Simulation summary

Sc3AlO6 [R-3]
functional: HSE06, on the structure from r²SCAN0, of the electrons alone, at long wavelengths
n_HSE06: 1.935
birefringence Δn calculated with HSE06: 0.016

triclinic nickel metavanadate
functional: HSE06, on the structure from r²SCAN+U, of the electrons alone, at long wavelengths
n_HSE06: 2.242
birefringence Δn calculated with HSE06: 0.175

α-strontium metatantalate
functional: HSE06, on the structure from r²SCANh, of the electrons alone, at long wavelengths
n_HSE06: 2.046
birefringence Δn calculated with HSE06: 0.158

BaAu2O4 [I4_1/a]
functional: HSE06, on the structure from r²SCAN, of the electrons alone, at long wavelengths
n_HSE06: 2.298
birefringence Δn calculated with HSE06: 0.318